Calculated properties

[HSE06] hexagonal Ti3Ta2HfN6 in #187: heat of formation = -1.55 eV per atom